r2SCAN predicts that CaAu$_{2}$GaAl [P4/nmm] has a bare Drude plasma energy of 5.42 eV, an unscreened plasma energy (minimum over polarisation directions) of 2.98 eV, a lowest plasmon energy ħω_pl of 11.24 eV, a plasmonic FOM (−Re ε/Im ε) at 633 nm of 1.2, a solar absorptance of an opaque sample of 26 % and a daylight transmission at 10 nm thickness of 29 %.

r2SCAN predicts that La$_{3}$Rh$_{2}$Ga$_{3}$ [C2/m] has a heat of formation of -0.8 eV atom⁻¹.

r2SCAN gives La$_{11}$Zn$_{4}$In$_{9}$ [Cmmm] an atomic volume of 29 Å³ per atom.

r2SCAN predicts that Ga$_{3}$Sn$_{5}$ [Cmmm] has a spectral width of the indefinite-permittivity range of 0.00 eV and an average interband ε₂ between 800 and 2500 nm of 34.

r2SCAN predicts that Zn$_{2}$SnSiAs$_{4}$ [I$\bar{4}$2m] has a shear modulus of elasticity of 41.5 GPa, an E of 104 GPa, a ν of 0.25, a density of 5.16 g/cm3, a bulk modulus of elasticity of 69.7 GPa and a universal elastic anisotropy (A$_{U}$) of 0.53.

r2SCAN+rVV10 predicts that Y$_{5}$Au$_{2}$Te$_{2}$ [Cmce] has a J$_{s}$ of 0.040 T and an electron spin polarisation at ε$_{F}$ of -33 %.

r2SCAN predicts that Be2TeSe [I-42d] has an average Bader charge of Be of 1.60 e, an average Bader charge of Te of -1.53 e and an average Bader charge of Se of -1.66 e.

r2SCAN gives LaCe$_{2}$CuN$_{4}$ [Cmcm] a minimum Cu–N interatomic distance of 1.99 Å, a minimum Ce–N interatomic distance of 2.32 Å and a minimum La–N interatomic distance of 2.53 Å.

r2SCAN predicts that Pt$_{4}$B [P4/nmm] has an ε″ (interband, 0.5 eV) of 112, an ε″ (interband, 0.75 eV) of 56, an ε″ (interband, 1 eV) of 40, an ε″ (interband, 1.25 eV) of 32, an ε″ (interband, 1.5 eV) of 25 and an ε″ (interband, 2 eV) of 19.

r2SCAN+rVV10 shifted to the HSE06 gap gives Na$_{3}$PrTb$_{2}$Te$_{6}$ [C2/m] a refractive index along c* at a wavelength of 589 nm of 2.78, a refractive index for 589 nm light polarised parallel to the b-axis of 3.11 and a n (E ∥ a, λ = 589 nm) of 3.11.

r2SCAN predicts that La$_{2}$PtCu$_{3}$Al$_{4}$ [P$\bar{4}$m2] has a resistivity × MFP, worst axis of 21.2 ×10⁻¹⁶ Ω m².

r2SCAN predicts that NaGaH$_{3}$ [P2$_{1}$/c] has a calculated minimum direct band gap of 4.16 eV.

r2SCAN gives Ta2Nb3Mo [Cmmm] a partial DOS of Ta 5d states at E$_{F}$ per eV and Ta atom of 1.14, a partial DOS of Nb 4d states at E$_{F}$ per eV and Nb atom of 0.99 and a partial DOS of Mo 4d states at E$_{F}$ per eV and Mo atom of 0.81.

r2SCAN gives MgSc3S4 [I4/mmm] (remark: metallic, and in good metals electrons carry most of the heat) a bulk modulus divided by modulus of rigidity of 1.63, a P-wave velocity V$_{P}$ of 7.31 km s⁻¹, a speed of sound (transverse waves) of 4.25 km s⁻¹, a Debye velocity of 4.71 km s⁻¹, a Debye temp. of 538 K and a minimum lattice contribution to the thermal conductivity of 1.3 W/(m K).

r2SCAN predicts that Ni2InSi [P63/mmc] has a 450 nm reflectance of 38 %, a 550 nm reflectance of 53 %, a 633 nm reflectance of 58 % and a 650 nm reflectance of 56 %.

r2SCAN gives BaPdF$_{5}$ [P$\bar{1}$] a Ba 5p orbital occupancy per atom of 6.0, a centroid of the occupied Ba 5p PDOS (E$_{VBM}$ = 0) of -10.72 eV, a Pd 4d orbital occupancy per atom of 8.0, a centroid of the occupied Pd 4d PDOS (E$_{VBM}$ = 0) of -2.86 eV, a F 2p orbital occupancy per atom of 5.6 and a centroid of the occupied F 2p PDOS (E$_{VBM}$ = 0) of -3.86 eV.